Simulation summary

| Crystal | System | Theory | Remark | Zn 2p XPS binding energy shift vs. the mean over Zn atoms in the defect-free film [eV] |
|---|---|---|---|---|
| reduced-density amorphous InGaZnO4 (ρ = 4.75 g cm⁻³) | Zn atom (neighbours O at 1.89, 1.94 and 2.16 Å; H at 1.82 Å; nearest metal Zn at 2.83 Å; 1.82 Å from the defect) at an O vacancy holding two H (charge 0; as two H on metals; the missing O was bonded to 1 In and 3 Zn; nearest metals Zn at 1.9 Å, In at 2.0 Å, Zn at 2.1 Å, Zn at 2.9 Å and Zn at 3.1 Å) | r²SCAN ΔSCF | not checked against measurements; a learned potential made the glass | 0.41 |